Simulation summary

1. HfZrO4 in Pc, Al on Hf's site next to interstitial H, an ordered alloy, in its lowest form at each charge: HSE06 (remark: not checked against measurements) relaxation volume of the defect with charge 0 -0.8 Å³, biaxial strain coefficient of the formation energy, (001) plane, tensile strain positive, charge state q = 0 34 meV/%, formation energy change per unit tensile strain under [100] uniaxial stress, defect charge 0 -57 meV/%
2. PdAl in P213, Pd vacancy: r²SCAN Ω_rel (supercell size: 128 sites) -3.9 Å³
3. sapphire (Al2O3), H–O defect pair (H_i–O_i), in its lowest form at each charge: HSE06 (remark: not checked against measurements) Ω_rel for q = +1 with EF at the valence-band maximum 11.1 Å³, relaxation volume for q = +1, EF at the CBM 19.3 Å³, linear strain dependence of the formation energy under in-plane biaxial tension on (001), defect charge +1, Fermi level pinned at the valence band edge -226 meV/%, strain derivative of the defect formation energy for uniaxial stress along [100] (tensile strain positive), charge state +1, EF at the VBM, minimum over defect orientations -136 meV/%, maximum strain derivative of the defect formation energy over orientations, uniaxial tension along [100], charge state +1, Fermi level at the VBM -10 meV/%
4. AlNi in Pm-3m, Rh-on-Al substitution (Rh_Al): r²SCAN Ω_rel (supercell size: 216 sites) 1.5 Å³, shortest defect–Ni distance 2.58 Å, net atomic charge of the Rh defect atom from Bader analysis -0.98 e